compound, case, method, shortest Sc–Al bond length between adsorbate and surface [Å], d_min(Sc_ads-Sc_surf) [Å], shortest C–Sc bond length between adsorbate and surface [Å], maximum Sc-C bond length within the adsorbate [Å], longest C-C bond length in the adsorbate [Å]
ScCp adsorbed on Al/Sc-terminated Al3Sc(111) precovered with 6.9 Sc per nm², 1.16 nm² cell, rev-vdW-DF2, 2.78, 3.29, 2.75, 2.50, 1.43